CaVO2 [R-3m] by r²SCAN+U → dE_g/dP -13.3 meV/GPa, calculated volume deformation potential of the band gap a_V 1.97 eV, calculated slope of the minimum direct gap vs. ln(V/V_0) 1.91 eV, slope of ln(magnetic moment) vs. ln(volume) 0.25, incompressibility K 148 GPa
C12H10Cd2N16 [P-1] by r²SCAN+rVV10 → dE_g/dP 4.3 meV/GPa, calculated volume deformation potential of the band gap a_V -0.07 eV, calculated slope of the minimum direct gap vs. ln(V/V_0) 0.32 eV, incompressibility K 17.1 GPa
delta-holmium sesquisulfide by r²SCAN (remark: 4f levels left out) → dE_g/dP -38.6 meV/GPa, calculated volume deformation potential of the band gap a_V 2.86 eV, calculated slope of the minimum direct gap vs. ln(V/V_0) 2.86 eV, incompressibility K 74.1 GPa
barium gallate (BaGa₂O₄) [P6₃] by r²SCAN → dE_g/dP 12.9 meV/GPa, calculated volume deformation potential of the band gap a_V -1.02 eV, calculated slope of the minimum direct gap vs. ln(V/V_0) -1.02 eV, incompressibility K 79.6 GPa
LiV(PO4)F [P-1] by r²SCAN+U → dE_g/dP -7.1 meV/GPa, calculated volume deformation potential of the band gap a_V 0.61 eV, slope of ln(magnetic moment) vs. ln(volume) 0.07, incompressibility K 85.6 GPa
C₂₀H₂₄N₂ [P1̄] by r²SCAN+rVV10 → dE_g/dP -100 meV/GPa, calculated volume deformation potential of the band gap a_V 0.96 eV, calculated slope of the minimum direct gap vs. ln(V/V_0) 0.83 eV, incompressibility K 9.6 GPa
half-Heusler HfCoSb [F-43m] by r²SCAN → dE_g/dP 4.7 meV/GPa, calculated volume deformation potential of the band gap a_V -0.72 eV, calculated slope of the minimum direct gap vs. ln(V/V_0) -2.59 eV, incompressibility K 153 GPa
K₂Li₁₄O₁₄Pb₃ [Immm] by r²SCAN → dE_g/dP 60.5 meV/GPa, calculated volume deformation potential of the band gap a_V -4.69 eV, calculated slope of the minimum direct gap vs. ln(V/V_0) -4.55 eV, incompressibility K 77.5 GPa
Cu₃Ga₃Se₈Si [P4̄] by r²SCAN → dE_g/dP 87.4 meV/GPa, calculated volume deformation potential of the band gap a_V -5.07 eV, calculated slope of the minimum direct gap vs. ln(V/V_0) -5.07 eV, incompressibility K 57.9 GPa
FeH₂KO₆P₂ [P6₃mc] by r²SCAN+U → dE_g/dP 33.9 meV/GPa, calculated volume deformation potential of the band gap a_V -1.44 eV, calculated slope of the minimum direct gap vs. ln(V/V_0) -1.44 eV, slope of ln(magnetic moment) vs. ln(volume) 0.00, incompressibility K 42.4 GPa
B₄CuO₁₀Y₂ [P2₁/c] by r²SCAN → dE_g/dP -7.0 meV/GPa, calculated volume deformation potential of the band gap a_V 1.41 eV, calculated slope of the minimum direct gap vs. ln(V/V_0) 1.18 eV, slope of ln(magnetic moment) vs. ln(volume) 0.10, incompressibility K 200 GPa
N₃YZn₃ [P6₃/mmc] by r²SCAN → dE_g/dP 21.4 meV/GPa, calculated volume deformation potential of the band gap a_V -3.34 eV, calculated slope of the minimum direct gap vs. ln(V/V_0) -3.34 eV, incompressibility K 156 GPa
Cd3(BO3)2 [P-1] by r²SCAN → dE_g/dP 29.2 meV/GPa, calculated volume deformation potential of the band gap a_V -3.08 eV, incompressibility K 105 GPa
C₂₅H₂₅BrO₅ [P1] by r²SCAN+rVV10 → dE_g/dP -72.3 meV/GPa, calculated volume deformation potential of the band gap a_V 0.66 eV, calculated slope of the minimum direct gap vs. ln(V/V_0) 0.64 eV, incompressibility K 9.1 GPa
Gd3AlCrS7 [P1] by r²SCAN → dE_g/dP -12.5 meV/GPa, calculated volume deformation potential of the band gap a_V 0.80 eV, calculated slope of the minimum direct gap vs. ln(V/V_0) 0.47 eV, slope of ln(magnetic moment) vs. ln(volume) 0.05, incompressibility K 64.4 GPa
C₂₂H₃₀N₄O₆ [P1̄] by r²SCAN+rVV10 → dE_g/dP -133 meV/GPa, calculated volume deformation potential of the band gap a_V 1.60 eV, calculated slope of the minimum direct gap vs. ln(V/V_0) 1.06 eV, incompressibility K 12.0 GPa
BaCdOS [P6₃mc] by r²SCAN → dE_g/dP 36.4 meV/GPa, calculated volume deformation potential of the band gap a_V -2.00 eV, calculated slope of the minimum direct gap vs. ln(V/V_0) -2.00 eV, incompressibility K 54.8 GPa
Ag₂P₇ [C2/m] by r²SCAN → dE_g/dP 60.6 meV/GPa, calculated volume deformation potential of the band gap a_V -3.58 eV, calculated slope of the minimum direct gap vs. ln(V/V_0) -2.83 eV, incompressibility K 59.0 GPa
Cs₂Li₂PaSe₄ [C2/m] by r²SCAN+rVV10 → dE_g/dP -27.1 meV/GPa, calculated volume deformation potential of the band gap a_V 0.85 eV, calculated slope of the minimum direct gap vs. ln(V/V_0) 0.84 eV, slope of ln(magnetic moment) vs. ln(volume) 0.14, incompressibility K 31.2 GPa
C₈H₉F₂N₃O₄ [P2₁] by r²SCAN+rVV10 → dE_g/dP -61.8 meV/GPa, calculated volume deformation potential of the band gap a_V 1.02 eV, calculated slope of the minimum direct gap vs. ln(V/V_0) 1.02 eV, incompressibility K 16.5 GPa
AgP₂ScSe₆ [P3̄1c] by r²SCAN+rVV10 → dE_g/dP -82.1 meV/GPa, calculated volume deformation potential of the band gap a_V 1.97 eV, calculated slope of the minimum direct gap vs. ln(V/V_0) 1.51 eV, incompressibility K 24.0 GPa
paralaurionite (lead hydroxide chloride) by r²SCAN+rVV10 → dE_g/dP -32.7 meV/GPa, calculated volume deformation potential of the band gap a_V 1.21 eV, calculated slope of the minimum direct gap vs. ln(V/V_0) 1.20 eV, incompressibility K 36.8 GPa
Ag₂CoF₆Pd [P1̄] by r²SCAN+U → dE_g/dP -19.1 meV/GPa, calculated volume deformation potential of the band gap a_V 0.96 eV, calculated slope of the minimum direct gap vs. ln(V/V_0) 0.97 eV, slope of ln(magnetic moment) vs. ln(volume) -0.02, incompressibility K 50.2 GPa
Bi₂Cs₂MgYb [P4̄m2] by r²SCAN+rVV10 → dE_g/dP 27.1 meV/GPa, calculated volume deformation potential of the band gap a_V -0.52 eV, calculated slope of the minimum direct gap vs. ln(V/V_0) -0.62 eV, incompressibility K 19.1 GPa